Computed values

amorphous SiO2 with 4.1 OH per nm², reaction O-H* + SiMe4 → O-SiMe3* + CH4 (first ligand exchange), 1.45 nm² cell
functional: HSE06-D3(BJ)//r²SCAN+rVV10 with a ωB97M-V cluster correction
remark: r2SCAN+rVV10 missed its lab check on barriers; one patch of a glass that a learned potential made; the reference surface relaxed to a lower form
activation barrier (largest rise from a minimum to a saddle): 1.67 eV
transition-state energy (relative to the separated reactants): 0.98 eV
reverse barrier (largest rise from a minimum to a saddle): 2.81 eV
overall barrier (largest rise from any state to a later one, desorption included): 1.67 eV

β-phase Si3N4(0001) with surface densities of 6.0 nm⁻² for fluorine and 6.0 nm⁻² for NH, ligand transfer F* + HBr → Br* + HF, which hands Br to a top Si atom (originally bonded to 3 N and 1 F), 1.50 nm² surface cell
functional: ωB97M-V//r²SCAN+rVV10
remark: r2SCAN+rVV10 missed its lab check on barriers
activation barrier (from the adsorbed state): 2.23 eV
transition-state energy (relative to the separated reactants): 1.97 eV
reverse barrier (from the adsorbed products): 1.51 eV
overall barrier (largest rise from any state to a later one, desorption included): 2.23 eV

Ge(100)-2×1 covered by SH and H (one each per dimer), same-side SH arrangement along the dimer row, reaction S-H* + Si2Cl6 → S-Si(SiCl3)Cl2* + HCl (first ligand exchange; SiCl3 = trichlorosilyl), 1.28 nm² surface cell
functional: ωB97M-V//r²SCAN+rVV10
remark: r2SCAN+rVV10 missed its lab check on barriers
activation barrier (from the adsorbed state): 0.87 eV
transition-state energy (relative to the separated reactants): 0.39 eV
reverse barrier (from the adsorbed products): 0.30 eV
overall barrier (largest rise from any state to a later one, desorption included): 0.87 eV

Si(100)-(2×1):Cl with one Cl per dimer atom, etch step Cl2(g) → Cl (on the site's neighbour Si) + Cl (on the site's own Si), with the surface's Si-Si parted (the first reaction of Cl2 near the Si-Si back bond of (*O)(*Si)(*SiCl)SiCl; O inserted in one of its back bonds), 1.18 nm² surface cell
functional: RPBE//r²SCAN+rVV10
remark: r2SCAN+rVV10 missed its lab check on barriers; another bond may react more easily
activation barrier (from the adsorbed state): 1.05 eV
transition-state energy (relative to the separated reactants): 1.18 eV
reverse barrier: 1.96 eV
overall barrier (largest rise from any state to a later one): 1.18 eV

amorphous TiSi2O6, reaction Si-O + NH3 → Si-NH2 + H-O of one molecule with one Si-O bond, mean over 3 typical bonds
functional: r²SCAN on r²SCAN+rVV10 geometries
remark: barely checked against measurements; a learned potential made the glass; probably about 0.2 eV too low, to judge by coupled cluster on molecules; the search is unsure in glasses with a metal; at some sites the attacked bond doesn't fully break; includes the molecule's move from another atom, where it may react more easily
activation barrier (from the molecule's lowest state beside the bond): 2.44 eV

MgCl2 (10-14), ligand transfer Cl* + CF3COOH → CF3COO* + HCl, which hands CF3COO to a top Mg atom (originally bonded to 5 Cl), 1.56 nm² surface cell
functional: ωB97M-V//r²SCAN+rVV10
remark: r2SCAN+rVV10 missed its lab check on barriers; a lower path may exist
activation barrier (from the adsorbed state): 0.70 eV
transition-state energy (relative to the separated reactants): -0.30 eV
reverse barrier (from the adsorbed products): 0.20 eV
overall barrier (largest rise from any state to a later one, desorption included): 0.92 eV

slab of Si0.5Ge0.5(100) with OH and H bonded to the Si and Ge atoms of each dimer, respectively, on alternating sides of the row, etch step (*Ge)2(*GeH)Si(OH) + H2O(g) → (*Ge)2Si(OH)2 + *GeH2 (H2O breaking the Si-Ge dimer bond), 1.22 nm² slab cell, reaction at the Si with starting bonds of 1.66 Å to O and 2.39, 2.39 and 2.46 Å to Ge, of which the 2.46 Å one is cleaved
functional: r²SCAN+rVV10
remark: this method missed its lab check on barriers; one random arrangement of the alloy
activation barrier (from the adsorbed state): 1.29 eV
transition-state energy (relative to the separated reactants): 0.67 eV
reverse barrier: 1.65 eV

LaF3(0001), ligand transfer F* + Al(C2H5)3 → C2H5* + AlF(C2H5)2, which hands C2H5 to a top La atom (originally bonded to 9 F), 1.33 nm² cell
functional: r²SCAN+rVV10
remark: this method missed its lab check on barriers; a higher saddle may lie on the way; a lower path may exist
activation barrier (from the adsorbed state): 1.58 eV
transition-state energy (relative to the separated reactants): -0.12 eV
reverse barrier (from the adsorbed products): 0.38 eV
overall barrier (largest rise from any state to a later one, desorption included): 2.54 eV

hydroxylated anatase TiO2(001) surface with a terminal OH density of 4.7 nm⁻², reaction OH* + NH3 → NH2* + H2O (surface group's replacement), 1.28 nm² surface cell
functional: RPBE//r²SCAN+rVV10
remark: not checked against measurements; a barrierless path may exist; the barrier may be largely the molecule's release from another site
activation barrier (from the adsorbed state): 1.43 eV
transition-state energy (relative to the separated reactants): 1.24 eV
reverse barrier (from the adsorbed products): 0.06 eV
overall barrier (largest rise from any state to a later one, desorption included): 1.43 eV

clean InP(110), etch step CHF3(g) → CHF2 (on 1 P) + F (on 1 In) (CHF3 breaking its C-F bond), 1.47 nm² surface cell
functional: ωB97M-V//r²SCAN+rVV10
remark: not checked against measurements
activation barrier (from the adsorbed state): 1.49 eV
transition-state energy (relative to the separated reactants): 1.12 eV
reverse barrier: 1.93 eV
overall barrier (largest rise from any state to a later one): 1.49 eV